Ti3Nb3Al2C4 (P3m1), +1.5% biaxial strain in the (0001) plane, other dimensions held by LDA -> DOS near EF (about ±0.4 eV) 0.336 states/eV per atom
MgMn6Sn6 (P6/mmm) by optB88-vdW (remark: doubtful: the average over energy may be far from the value at the Fermi level itself, and can even change the other way) -> DOS near EF (about ±0.4 eV) 0.623 states/eV per atom, spin polarisation near the Fermi level -29.10 %
Mo4Cr4CN7 (P3m1), +2% biaxial strain in the (0001) plane, other dimensions held by r2SCAN (remark: doubtful) -> DOS near EF (about ±0.4 eV) 0.606 states/eV per atom
TiNbCN (Cm), -0.75% biaxial strain in the (001) plane by PBEsol -> DOS near EF (about ±0.4 eV) 0.336 states/eV per atom, strain energy 2.223 meV atom⁻¹, mean in-plane stress (negative in compression) -4.504 GPa